DFT results

Formula & Space group & Case & Functional & Remark & Result \\
\hline
Ti & P6$_3$/mmc & isolated 0.67 nm thick (10$\bar{1}$1) slab, 6 atomic layers, both faces Ti-terminated and cut 0.37 Å above the next layer & PBEsol on rescaled r²SCAN geometries & functionals differ widely on its moments & largest local magnetic moment on any atom 0.39 μB; minimum local magnetic moment (negative if antiparallel to the largest) -0.38 μB; signed sum of atomic magnetic moments in the 6-atom cell 0.02 μB \\
Al$_3$Hf & I4/mmm & free-standing wire, 0.63 nm across and running along [001],, D022 structure, 16 atoms per repeat, as Al12Hf4 & PBEsol on rescaled r²SCAN geometries & partly reconstructed from the ideal cut & largest local magnetic moment on any atom 0.24 μB; minimum local magnetic moment (negative if antiparallel to the largest) 0.00 μB; signed sum of atomic magnetic moments in the 16-atom cell 0.86 μB \\
Ru & P6$_3$/mmc & (0001) cleavage through a layer of substitutional Cu on Ru sites, 7.9 Cu per nm² or 1 per 2 primitive cells of the plane, neutral cell, cut between atomic planes 2.13 Å apart & r2SCAN & r2SCAN probably overstates the clean faces' magnetism & largest magnetic moment on any atom after rigid separation by 0.45 Å 0.60 μB; largest magnetic moment on any atom after rigid separation by 0.55 Å 0.62 μB; largest magnetic moment on any atom after rigid separation by 0.65 Å 0.64 μB; largest magnetic moment on any atom after rigid separation by 0.9 Å 0.64 μB; largest magnetic moment on any atom after rigid separation by 1.4 Å 0.67 μB; largest magnetic moment on any atom after rigid separation by 2.2 Å 0.87 μB \\